Computed values

At the HISS level, near-interface C_O plus H in an a-HfO₂/a-InGaZnO₄ stack (0.9 Å into the a-InGaZnO₄ from interface 1) (remark: one site in one model; shallow levels aren't counted; the passivant doesn't stay bonded at the defect; includes a wider rearrangement of the stack; its depth differs with its charge) shows a stable charge with the Fermi level at the VBM of amorphous InGaZnO4 of 7 e and a stable charge with the Fermi level at the CBM of amorphous InGaZnO4 of 3 e.
According to HSE06, an O vacancy with added OH near the interface of SiO2 on Si(001) (model 2) (0.8 Å into the Si from interface 1) (remark: one site in one model) has a net spin moment (charge state +1) of 0.00 μB.
According to HSE06, Sc(Zr)–Vac(O) in baddeleyite (zirconia) (charge 0, spin 1/2, on the O site with 3 Zr at a mean 2.09 Å, about C1 symmetry, nucleus: Sc with 6 O at 2.06 to 2.22 Å, part of the defect, 4.16 Å from the atom with the most spin) (remark: transition-metal guests' couplings missed their lab check) has an isotropic ⁴⁵Sc hyperfine coupling a of 33.6 MHz and an axial ⁴⁵Sc hyperfine coupling b (A∥ = a + 2b) of 6.74 MHz.
According to r²SCAN, O on Se's site next to a vacancy of W in 2H-WSe2 in P63/mmc (2H polytype, at the measured lattice, charge -3, Cs symmetry, local vibrational mode: the 2nd highest of 4, an asymmetric W-O-W stretch) has an isotope shift of the harmonic wavenumber (¹⁸O in place of ¹⁶O at the defect's O) of -25.7 cm-1.